First-principles data

- RhNiAuZn in F-43m: PET-OMat-S (machine-learned potential) lowest optical phonon frequency at Γ (imaginary shown as negative) 118.4 1/cm